We ran HSE06 hybrid DFT on a neutral vacant Sr site (4-fold site) in tetragonal Sr5BiAs2 (I4/mcm) (32-atom host supercell, chemical potentials taken from the elemental phases) (remark: doubtful: it includes the strain energy of another functional's geometry) and found that its formation enthalpy is 1.41 eV.
We ran TM on a neutral Li interstitial in Hf2TiV2Se10 (P-3m1) (45-atom cell, from the pure elements) (remark: doubtful: it includes the strain energy of another functional's geometry) and found that its formation enthalpy is -1.82 eV.
When a neutral Pd-on-La antisite in rhombohedral La2PdZnO6 (R-3) (30-atom host supercell, chemical potentials taken from the elemental phases) is calculated with DFT (PBEsol), the formation enthalpy is 9.76 eV.
When a neutral vacant Al site (next to 4 As) in monoclinic Al4NAs3 (C2) (48-atom host supercell, chemical potentials taken from the elemental phases) is calculated with BEEF-vdW (remark: doubtful: it includes the strain energy of another functional's geometry), the formation enthalpy is 1.83 eV.
We ran HSE06 hybrid DFT on a neutral I self-interstitial in monoclinic CsCu2Cl2I (P21/m) (24-atom host supercell, chemical potentials taken from the elemental phases) (remark: doubtful: it includes the strain energy of another functional's geometry) and found that its formation enthalpy is 2.11 eV.
When a neutral vacant Al site (next to 6 Al, 2 Co, 4 Ni and 2 Ru) in orthorhombic Ru3CoNi2Al6 (Amm2) (24-atom host supercell, chemical potentials taken from the elemental phases) is calculated with MS0 (remark: doubtful: it includes the strain energy of another functional's geometry), the formation enthalpy is 4.14 eV.
We ran r2SCAN+D3(BJ) on a neutral vacant S site (next to 1 Nb and 2 W) in orthorhombic NbW3S6Se2 (Imm2) (24-atom host supercell, chemical potentials taken from the elemental phases) and found that its formation enthalpy is 3.57 eV.
When a neutral Ni vacancy (site 3 of 5) in Mn2FePdNi8 (Amm2) (24-atom cell, from the pure elements) is calculated with MACE-MPA-0 (machine-learned potential), the formation enthalpy is 1.80 eV.
We ran HSE06 hybrid DFT on a neutral vacant Pd site in orthorhombic Pt2Pd4B (Fddd) (28-atom host supercell, chemical potentials taken from the elemental phases) (remark: doubtful: it includes the strain energy of another functional's geometry) and found that its formation enthalpy is 1.44 eV.
When a neutral vacant Ge site (site 8 of 12) in rhombohedral Ge6C (R3m) (42-atom simulation cell, C-rich chemical potentials) is calculated with DFT (PBEsol), the formation enthalpy is 1.90 eV.
When a neutral vacant Sc site (site 1 of 3) in monoclinic YSc5S6 (C2/m) (36-atom host supercell, chemical potentials taken from the elemental phases) is calculated with r2SCAN meta-GGA, the formation enthalpy is 0.89 eV.
When a neutral vacant Si site (4-fold site) in tetragonal La2Ni4GeSi3 (P-4m2) (30-atom host supercell, chemical potentials taken from the elemental phases) is calculated with HSE06 hybrid DFT (remark: doubtful: it includes the strain energy of another functional's geometry), the formation enthalpy is 2.14 eV.
We ran r2SCAN+D3(BJ)-ATM on a neutral F vacancy (4-fold site) in CsRbTeF6 (P3) (27-atom cell, from the pure elements) and found that its formation enthalpy is 4.27 eV.
We ran DFT (PBEsol) on a neutral vacant N site in hexagonal Ta2NbV3N6 (P-6) (36-atom host supercell, chemical potentials taken from the elemental phases) and found that its formation enthalpy is 3.50 eV.
We ran HSE06 hybrid DFT on a neutral vacant S site in tetragonal ScPd5S (P4/mmm) (28-atom host supercell, chemical potentials taken from the elemental phases) (remark: doubtful: it includes the strain energy of another functional's geometry) and found that its formation enthalpy is 1.36 eV.
We ran MACE-MPA-0 (machine-learned potential) on a neutral vacant In site in hexagonal Nb4InGaC2 (P-6m2) (32-atom host supercell, chemical potentials taken from the elemental phases) and found that its formation enthalpy is 1.77 eV.
We ran r2SCAN meta-GGA on a neutral vacant Au site (site 4 of 7) in orthorhombic Au14CuGe (Amm2) (32-atom host supercell, chemical potentials taken from the elemental phases) and found that its formation enthalpy is 0.21 eV.
When a neutral Cu-on-Y antisite in hexagonal Y2Ni3Cu (P63/mmc) (36-atom host supercell, chemical potentials taken from the elemental phases) is calculated with r2SCAN+rVV10 (remark: doubtful: it includes the strain energy of another functional's geometry), the formation enthalpy is 0.57 eV.
When a neutral B vacancy in NaBH3 (P-1) (60-atom cell, from the pure elements) is calculated with HSE06 hybrid DFT, the formation enthalpy is 2.73 eV.
When neutral interstitial H in monoclinic Mg5NiO6 (C2/m) (36-atom host supercell, chemical potentials taken from the elemental phases) is calculated with r2SCAN meta-GGA, the formation enthalpy is 2.18 eV.
When a neutral vacant H site (site 2 of 2) in monoclinic LiH3O2 (C2/m) (48-atom host supercell, chemical potentials taken from the elemental phases) is calculated with TM (remark: doubtful: it includes the strain energy of another functional's geometry), the formation enthalpy is 2.71 eV.
We ran DFT-LDA on a neutral Si-on-Ge antisite (site 3 of 3) in monoclinic Ge3Si11 (Cm) (28-atom simulation cell, Si-rich chemical potentials) (remark: doubtful: it includes the strain energy of another functional's geometry) and found that its formation enthalpy is 0.05 eV.
When a neutral vacant Ti site (next to 8 Al and 4 Ti) in orthorhombic Ti3Nb3Al10 (Cmmm) (32-atom host supercell, chemical potentials taken from the elemental phases) is calculated with DFT (PBEsol), the formation enthalpy is 1.81 eV.
We ran MACE-MPA-0 (machine-learned potential) on a neutral vacant As site (4-fold site) in tetragonal Sr2Pd4GeAs3 (P-4m2) (30-atom host supercell, chemical potentials taken from the elemental phases) and found that its formation enthalpy is 1.36 eV.
We ran DFT (PBEsol) on a neutral vacant C site in monoclinic Y4C2Te (P21/m) (28-atom host supercell, chemical potentials taken from the elemental phases) and found that its formation enthalpy is 0.93 eV.
We ran PET-OMat-S (machine-learned potential) on a neutral vacant Zn site (site 6 of 6) in monoclinic Zn3S2Se (Pm) (24-atom host supercell, chemical potentials taken from the elemental phases) and found that its formation enthalpy is 3.72 eV.
When a neutral O vacancy (site 3 of 4) in MgHfTi2O7 (C2) (33-atom cell, from the pure elements) is calculated with SevenNet-l3i5 (machine-learned potential), the formation enthalpy is 5.47 eV.
We ran r2SCAN+D3(BJ) on a neutral vacant N site (next to 6 Hf) in cubic ScHf3N4 (Pm-3m) (32-atom host supercell, chemical potentials taken from the elemental phases) and found that its formation enthalpy is 3.98 eV.
When a neutral vacant Zr site in tetragonal ScZr2Zn3 (P4/mmm) (24-atom host supercell, chemical potentials taken from the elemental phases) is calculated with r2SCAN+rVV10, the formation enthalpy is 2.36 eV.
We ran PET-OMat-S (machine-learned potential) on a neutral vacant Mo site (6-fold site) in trigonal Mo2V2S7Te (P3m1) (36-atom host supercell, chemical potentials taken from the elemental phases) (remark: doubtful: it includes the strain energy of another functional's geometry) and found that its formation enthalpy is 6.16 eV.
We ran DFT (PBEsol) on a neutral vacant La site (site 3 of 5) in tetragonal La12Y3Sc (P4/mmm) (32-atom host supercell, chemical potentials taken from the elemental phases) and found that its formation enthalpy is 1.72 eV.
We ran HSE06 hybrid DFT on a neutral Ti-on-Pd antisite in cubic TiPdZnAl (F-43m) (32-atom host supercell, chemical potentials taken from the elemental phases) (remark: doubtful: it includes the strain energy of another functional's geometry) and found that its formation enthalpy is 1.26 eV.